Calculated properties

At the r2SCAN+rVV10 level, the (010) face of BPH4 (P212121, No. 19) shows an ionization potential (IP) of 6.83 eV.
At the r2SCAN+U level, AgCu3O2 (silver copper oxide) (Cmce, No. 64) (temperature: 300) shows a lattice thermal conductivity along the most conductive direction at 300 K (BTE, r2SCAN+U) of 1.78 W/(m·K), an average lattice thermal conductivity of the isotopically pure crystal at 300 K (BTE, r2SCAN+U) of 1.46 W/(m·K), a four-phonon scattering fraction for heat-carrying modes at 300 K from the Boltzmann transport equation with r2SCAN+U of 20.8 %, a Λ50 (r2SCAN+U phonon BTE, 300 K) of 2.6 nm, a r2SCAN+U phonon thermal conductivity in the a direction at 300 K from Boltzmann transport theory of 1.31 W/(m·K) and a κ_lat,b (300 K, BTE, r²SCAN+U) of 1.78 W/(m·K).